Calculated properties

crystal & case & theory & Fe–OH Wiberg bond index & smallest WBI between Fe and a coordinated water molecule & max. WBI(Fe–OH2) \\
\hline
[Fe(OH)$_{2}$(H$_{2}$O)$_{4}$]+ (solvent: water) & distorted octahedral, sextet & ωB97M-V/SMD//B3LYP-D4 with no outer waters & 0.60 & 0.14 & 0.18 \\